formula & space group & functional & remark & magnetic moment per atom [Bohr magnetons per atom] \\
\hline
CsLi2NbSe4 & P-42m & hybrid DFT (HSE06) & - & 0.00 \\
HfClF3 & P21/c & r2SCAN+rVV10 & - & 0.00 \\
Ga1 W4 & R-3m, No. 166 & DFT (r2SCAN) & - & 0.00 \\
Ti3N3Br2Cl & Pmm2 & r2SCAN+D3 & - & 0.00 \\
I1 Rh1 Si1 & P4/nmm, No. 129 & optB86b-vdW & - & 0.00 \\
Br6 Cs3 Sc1 & R-3, No. 148 & rev-vdW-DF2 & - & 0.00 \\
Lu1 N2 O2 Re1 & Cmcm, No. 63 & DFT (PBE) & - & 0.00 \\
Bi1 Mn2 Na1 O6 & R3, No. 146 & r2SCAN+U & - & 0.60 \\
Fe1 Se6 Ta2 & P-31m, No. 162 & r2SCAN+rVV10 & - & 0.00 \\
Br2 Cl2 Co1 Li2 & Pm, No. 6 & r2SCAN+rVV10 & - & 0.00 \\
B6 Be2 Ta1 & P6_3/mmc, No. 194 & DFT (r2SCAN) & - & 0.00 \\
V2AlB6 & R-3m & DFT (r2SCAN) & - & 0.00 \\
Ba1 Mn1 O2 & Ima2, No. 46 & DFT (r2SCAN) & - & 0.00 \\
Co2 Fe5 Ge1 & Fmmm, No. 69 & DFT (PBE) & - & 1.84 \\
BaMgMo2O8 & C2/c & hybrid DFT (HSE06) & - & 0.00 \\
Mn1 O3 Te1 & Pnma, No. 62 & DFT (r2SCAN) & - & 0.00 \\
hexagonal BaZrSe3 & P63/mmc & r2SCAN+rVV10 & - & 0.00 \\
Ge2 O7 Sr2 Zn1 & P-42_1m, No. 113 & DFT (r2SCAN) & - & 0.00 \\
Cl6 Cs2 K1 La1 & Fm-3m, No. 225 & DFT (r2SCAN) & - & 0.00 \\
Be1 Ga2 Nd1 Ru2 & P4/mmm, No. 123 & DFT (PBE) & 4f moments left out & 0.00 \\
Li2PbO3 & C2/c & DFT (PBE) & - & 0.00 \\
Al3 Pd2 Sc1 & P6/mmm, No. 191 & DFT (r2SCAN) & the magnetic order is undecided & 0.01 \\
Ba1 Br1 La1 O2 & Cmmm, No. 65 & r2SCAN+D3 & - & 0.00 \\
Fe3 Ga1 O6 & Pc, No. 7 & DFT (r2SCAN) & - & 0.00 \\